Simulation summary

formula & system & theory & remark & result \\
\hline
CN adlayer on the W(110) surface & in-plane cell area 1.14 nm² & RPBE//rev-vdW-DF2 & - & average formation energy per adsorbate at a coverage of 6.1 nm⁻², relative to gas-phase CH4, NH3 and H2 1.31 eV; average formation energy per adsorbate at a coverage of 7.0 nm⁻², relative to gas-phase CH4, NH3 and H2 1.37 eV \\
SiH3 adlayer on the Ru(10-15) surface & in-plane cell area 1.35 nm² & RPBE//rev-vdW-DF2 & at best metastable in rev-vdW-DF2 & mean energy of formation per adsorbate from SiH4(g) and H2(g) at 0.7 per nm² -1.87 eV; mean energy of formation per adsorbate from SiH4(g) and H2(g) at 5.2 per nm² -1.65 eV; mean energy of formation per adsorbate from SiH4(g) and H2(g) at 5.9 per nm² -1.58 eV \\
SiF overlayer on CoSi2(110) with both Co and Si exposed & in-plane cell area 1.21 nm² & RPBE//rev-vdW-DF2 & not checked against measurements; at best metastable in rev-vdW-DF2 & average formation energy per adsorbate at a coverage of 12.4 nm⁻², relative to gas-phase HF, SiH4 and H2 -0.94 eV \\
MeCp adlayer on the Rh(111) surface & in-plane cell area 1.57 nm² & optB88-vdW//rev-vdW-DF2 & not checked against measurements; a forced packing, past saturation & mean energy of formation per adsorbate from CH4(g) and H2(g) at 4.5 per nm² 5.70 eV \\
an adlayer of ZrCp on Si-terminated ZrSi2(021) (axes c < a < b) & 1.53 nm² cell & RPBE//rev-vdW-DF2 & not checked against measurements & mean formation energy per adsorbate at 5.2 per nm², against Zr(s), CH4(g) and H2(g) 5.92 eV \\
NH2-covered Si/Ti-terminated C54-TiSi2(131) (a < b < c setting) & in-plane cell area 1.11 nm² & optB88-vdW//rev-vdW-DF2 & not checked against measurements; at best metastable in rev-vdW-DF2; lies above a mixture of thinner and denser layers in rev-vdW-DF2 & mean energy of formation per adsorbate from NH3(g) and H2(g) at 13.6 per nm² -0.32 eV \\
atomic Al adlayer on Co(0001) & in-plane cell area 0.85 nm² & r2SCAN+rVV10//rev-vdW-DF2 & not checked against measurements; lies above a mixture of thinner and denser layers in rev-vdW-DF2; its magnetic state may differ from rev-vdW-DF2's & mean energy of formation per adsorbate from Al(s) at 7.1 per nm² -0.57 eV; mean energy of formation per adsorbate from Al(s) at 16.5 per nm² -0.48 eV \\
CH/t-MoSi2(112), Si-terminated surface & in-plane cell area 1.24 nm² & optB88-vdW//rev-vdW-DF2 & not checked against measurements; the surface itself rearranges; at best metastable in rev-vdW-DF2 & mean energy of formation per adsorbate from CH4(g) and H2(g) at 11.3 per nm² 1.42 eV \\
CH3C on Al-terminated theta-CuAl2(001) & in-plane cell area 1.46 nm² & rev-vdW-DF2 & not checked against measurements; the surface itself rearranges; lies above a mixture of thinner and denser layers in rev-vdW-DF2 & mean energy of formation per adsorbate from CH4(g) and H2(g) at 4.1 per nm² 1.43 eV; mean energy of formation per adsorbate from CH4(g) and H2(g) at 6.2 per nm² 1.57 eV \\
γ-TiAl(110) (Al termination) with a CH3O adlayer & in-plane cell area 1.37 nm² & optB88-vdW//rev-vdW-DF2 & not checked against measurements; at best metastable in rev-vdW-DF2; may be far too high, as forms that rebuild the surface were set aside & average formation energy per adsorbate at a coverage of 17.5 nm⁻², relative to gas-phase CH4, H2O and H2 1.33 eV \\
adlayer of Cp on Ni/Si-terminated NiSi(010) (axes b < a < c) & in-plane cell area 1.73 nm² & optB88-vdW//rev-vdW-DF2 & not checked against measurements & mean energy of formation per adsorbate from CH4(g) and H2(g) at 0.6 per nm² 4.21 eV; mean energy of formation per adsorbate from CH4(g) and H2(g) at 1.2 per nm² 4.27 eV; mean energy of formation per adsorbate from CH4(g) and H2(g) at 1.7 per nm² 4.34 eV; mean energy of formation per adsorbate from CH4(g) and H2(g) at 2.3 per nm² 4.48 eV; mean energy of formation per adsorbate from CH4(g) and H2(g) at 2.9 per nm² 4.70 eV; mean energy of formation per adsorbate from CH4(g) and H2(g) at 3.5 per nm² 4.96 eV \\
Al/Ir-terminated IrAl(110) bearing a Cp adlayer & in-plane cell area 1.02 nm² & rev-vdW-DF2 & not checked against measurements & mean energy of formation per adsorbate from CH4(g) and H2(g) at 1.0 per nm² 4.71 eV; mean energy of formation per adsorbate from CH4(g) and H2(g) at 2.0 per nm² 4.65 eV; mean energy of formation per adsorbate from CH4(g) and H2(g) at 3.9 per nm² 5.04 eV \\
layer of O adatoms on the Si-terminated (110) surface of Mo3Si & in-plane cell area 1.35 nm² & RPBE//rev-vdW-DF2 & not checked against measurements & adlayer formation energy per adsorbate at 0.7/nm², with gas-phase O2 as the reference state -2.62 eV \\
an adlayer of CN on Co/Si-terminated CoSi(100) & 1.17 nm² cell & optB88-vdW//rev-vdW-DF2 & not checked against measurements; the surface itself rearranges; at best metastable in rev-vdW-DF2; may be far too high, as forms that rebuild the surface were set aside & average formation energy per adsorbate at a coverage of 11.9 nm⁻², relative to gas-phase CH4, NH3 and H2 2.93 eV \\
SiH* on Ru/Si-terminated RuSi(110) (CsCl-type) & in-plane cell area 0.97 nm² & RPBE//rev-vdW-DF2 & not checked against measurements; at best metastable in rev-vdW-DF2 & mean energy of formation per adsorbate from SiH4(g) and H2(g) at 9.3 per nm² -0.20 eV \\
an adlayer of CH2CHCH2 on Si-terminated IrSi(011) (axes b < a < c) & 1.57 nm² cell & r2SCAN+rVV10//rev-vdW-DF2 & not checked against measurements; at best metastable in rev-vdW-DF2; a forced packing, past saturation & mean energy of formation per adsorbate from CH4(g) and H2(g) at 8.3 per nm² 3.54 eV \\
NH* adlayer on ε-TaN(10-11) (N termination) & in-plane cell area 1.12 nm² & RPBE//rev-vdW-DF2 & not checked against measurements & mean energy of formation per adsorbate from NH3(g) and H2(g) at 0.9 per nm² -1.20 eV; mean energy of formation per adsorbate from NH3(g) and H2(g) at 3.6 per nm² -1.14 eV; mean energy of formation per adsorbate from NH3(g) and H2(g) at 4.5 per nm² -0.85 eV; mean energy of formation per adsorbate from NH3(g) and H2(g) at 7.1 per nm² -0.30 eV; mean energy of formation per adsorbate from NH3(g) and H2(g) at 8.0 per nm² -0.05 eV \\
adlayer of atomic Si on Si-terminated MnP-type RhSi(011) (axes b < a < c) & in-plane cell area 1.58 nm² & rev-vdW-DF2 & not checked against measurements; lies above a mixture of thinner and denser layers in rev-vdW-DF2 & mean energy of formation per adsorbate from SiH4(g) and H2(g) at 5.1 per nm² -0.35 eV \\
an adlayer of acac on Mo(321) & 1.11 nm² cell, acac: acetylacetonate & rev-vdW-DF2 & not checked against measurements & average formation energy per adsorbate at a coverage of 0.9 nm⁻², relative to gas-phase CH4, H2O and H2 1.90 eV; average formation energy per adsorbate at a coverage of 1.8 nm⁻², relative to gas-phase CH4, H2O and H2 1.87 eV; average formation energy per adsorbate at a coverage of 2.7 nm⁻², relative to gas-phase CH4, H2O and H2 2.18 eV; average formation energy per adsorbate at a coverage of 3.6 nm⁻², relative to gas-phase CH4, H2O and H2 2.51 eV \\
SiF/δ-Ni2Si(100), Ni-terminated surface (lattice constants c > a > b) & in-plane cell area 1.05 nm² & RPBE//rev-vdW-DF2 & not checked against measurements; the surface itself rearranges; at best metastable in rev-vdW-DF2 & average formation energy per adsorbate at a coverage of 15.3 nm⁻², relative to gas-phase HF, SiH4 and H2 -0.59 eV \\
an adlayer of CHC on N/Ti-terminated TiN(100) & 1.07 nm² cell & RPBE//rev-vdW-DF2 & not checked against measurements; at best metastable in rev-vdW-DF2; a forced packing, past saturation & mean energy of formation per adsorbate from CH4(g) and H2(g) at 11.2 per nm² 5.56 eV \\
CH3C adlayer on the Ir(211) surface & in-plane cell area 1.09 nm² & RPBE//rev-vdW-DF2 & a forced packing, past saturation & mean energy of formation per adsorbate from CH4(g) and H2(g) at 12.8 per nm² 3.12 eV \\
adsorption layer of CN on the (210) facet of HfSi (silicon termination, cell edges b < c < a) & in-plane cell area 1.07 nm² & RPBE//rev-vdW-DF2 & not checked against measurements; at best metastable in rev-vdW-DF2; lies above a mixture of thinner and denser layers in rev-vdW-DF2 & average formation energy per adsorbate at a coverage of 8.4 nm⁻², relative to gas-phase CH4, NH3 and H2 3.14 eV \\
an adlayer of TaCp on Al-terminated Al3Ta(110) & 1.4 nm² cell & r2SCAN+rVV10//rev-vdW-DF2 & not checked against measurements; lies above a mixture of thinner and denser layers in rev-vdW-DF2; may be too high, as it was run without spin & mean formation energy per adsorbate at 2.2 per nm², against Ta(s), CH4(g) and H2(g) 5.36 eV; mean formation energy per adsorbate at 3.6 per nm², against Ta(s), CH4(g) and H2(g) 5.58 eV \\
layer of H adatoms on the Si-terminated (110) surface of Mo5Si3 & in-plane cell area 1.01 nm² & RPBE//rev-vdW-DF2 & not checked against measurements & adlayer formation energy per adsorbate at 1.0/nm², with gas-phase H2 as the reference state -0.42 eV; adlayer formation energy per adsorbate at 4.0/nm², with gas-phase H2 as the reference state -0.33 eV; adlayer formation energy per adsorbate at 6.0/nm², with gas-phase H2 as the reference state -0.25 eV; adlayer formation energy per adsorbate at 8.0/nm², with gas-phase H2 as the reference state -0.20 eV; adlayer formation energy per adsorbate at 9.9/nm², with gas-phase H2 as the reference state -0.16 eV; adlayer formation energy per adsorbate at 11.9/nm², with gas-phase H2 as the reference state -0.11 eV \\
SiF adlayer on Si-terminated NbSi2(10-12) & in-plane cell area 1.53 nm² & rev-vdW-DF2 & not checked against measurements; the surface itself rearranges; at best metastable in rev-vdW-DF2; lies above a mixture of thinner and denser layers in rev-vdW-DF2 & average formation energy per adsorbate at a coverage of 12.4 nm⁻², relative to gas-phase HF, SiH4 and H2 -1.22 eV \\
N(CH3)2 overlayer on Al3Sc(111) with both Al and Sc exposed & in-plane cell area 1.16 nm² & rev-vdW-DF2 & not checked against measurements & average formation energy per adsorbate at a coverage of 0.9 nm⁻², relative to gas-phase CH4, NH3 and H2 1.10 eV; average formation energy per adsorbate at a coverage of 1.7 nm⁻², relative to gas-phase CH4, NH3 and H2 1.07 eV; average formation energy per adsorbate at a coverage of 2.6 nm⁻², relative to gas-phase CH4, NH3 and H2 1.09 eV; average formation energy per adsorbate at a coverage of 3.4 nm⁻², relative to gas-phase CH4, NH3 and H2 1.09 eV; average formation energy per adsorbate at a coverage of 4.3 nm⁻², relative to gas-phase CH4, NH3 and H2 1.25 eV; average formation energy per adsorbate at a coverage of 5.2 nm⁻², relative to gas-phase CH4, NH3 and H2 1.32 eV \\
adlayer of Cp on Si-terminated PtSi(011) (axes b < a < c) & in-plane cell area 1.58 nm² & r2SCAN+rVV10//rev-vdW-DF2 & not checked against measurements & mean energy of formation per adsorbate from CH4(g) and H2(g) at 5.1 per nm² 5.75 eV \\
adlayer of TaCp on Si-terminated TaSi2(10-12) & in-plane cell area 2.04 nm² & RPBE//rev-vdW-DF2 & not checked against measurements; a forced packing, past saturation & mean formation energy per adsorbate at 3.9 per nm², against Ta(s), CH4(g) and H2(g) 6.19 eV \\
an adlayer of atomic C on Si-terminated TiSi(210) (axes b < c < a) & 0.97 nm² cell & optB88-vdW//rev-vdW-DF2 & not checked against measurements; the surface itself rearranges; at best metastable in rev-vdW-DF2 & mean energy of formation per adsorbate from CH4(g) and H2(g) at 10.3 per nm² 2.13 eV \\
CHC* adlayer on Sc–Si-terminated ScSi(010) (axis lengths c < a < b) & in-plane cell area 1.16 nm² & RPBE//rev-vdW-DF2 & not checked against measurements & mean energy of formation per adsorbate from CH4(g) and H2(g) at 0.9 per nm² 3.53 eV; mean energy of formation per adsorbate from CH4(g) and H2(g) at 1.7 per nm² 3.50 eV; mean energy of formation per adsorbate from CH4(g) and H2(g) at 2.6 per nm² 3.60 eV; mean energy of formation per adsorbate from CH4(g) and H2(g) at 4.3 per nm² 3.75 eV; mean energy of formation per adsorbate from CH4(g) and H2(g) at 5.2 per nm² 3.81 eV; mean energy of formation per adsorbate from CH4(g) and H2(g) at 6.0 per nm² 3.86 eV \\
an adlayer of CH3O on Mo/N-terminated β-Mo2N(001) & 1.08 nm² cell & RPBE//rev-vdW-DF2 & not checked against measurements; the surface itself rearranges; a forced packing, past saturation & average formation energy per adsorbate at a coverage of 12.0 nm⁻², relative to gas-phase CH4, H2O and H2 1.84 eV; average formation energy per adsorbate at a coverage of 13.0 nm⁻², relative to gas-phase CH4, H2O and H2 2.22 eV \\